ordered In0.5Al0.5Sb [P-4m2, tetragonal], hole-type charge carriers; HSE06 + spin-orbit coupling; peak thermoelectric power factor per relaxation time at 300 K: 4.8 ×10¹⁰ W/(m K² s); peak thermoelectric power factor per relaxation time at 600 K: 15 ×10¹⁰ W/(m K² s); peak thermoelectric power factor per relaxation time at 900 K: 30 ×10¹⁰ W/(m K² s)
InAl2Sb3 [Cc, monoclinic], hole-type charge carriers; HSE06 + spin-orbit coupling; peak thermoelectric power factor per relaxation time at 300 K: 5.6 ×10¹⁰ W/(m K² s); peak thermoelectric power factor per relaxation time at 600 K: 15 ×10¹⁰ W/(m K² s); peak thermoelectric power factor per relaxation time at 900 K: 30 ×10¹⁰ W/(m K² s)